Crystal & Space group & System & Theory & Result \\
\hline
NiAuSn2 & P-3m1 & (11-20) surface, 10.4 Å film & rSCAN & work function Φ 4.68 eV \\
InGa3Se2S2 & P3m1, #156 & substitutional Pb on the In site, 1 in 4 & MACE-MPA-0+D3(BJ) (machine-learned potential) & substitutional energy 1.13 eV \\
InScO3 & R3c & (11-20) surface, 8.2 Å film & r2SCAN & E_vac − E_VBM 6.79 eV \\
(11-20)-oriented ordered Cd0.5Zn0.5Te surface & R3m, #160 & 6.6 Å film & PBE0@PBE & computed Eg^dir 3.086 eV \\